Calculated properties

| crystal | symmetry | method | lattice constant a [Å] | unit-cell edge length c [Å] |
|---|---|---|---|---|
| O8Pd3Sb | R-3m, no. 166 | r2SCAN | 6.105 | 15.14 |